* c-BN, Ni dopant on a B site (Ni_B), charge +1, spin 1, about Cs symmetry, nucleus: B with 4 N at 1.55 to 1.57 Å, 2.58 Å from the atom with the most spin: DFT-HSE06 (remark: in a test radical the isotropic part was over 25% off the all-electron value) a_iso(¹¹B) -3.10 MHz, b(¹¹B) (A∥ = a + 2b) 1.14 MHz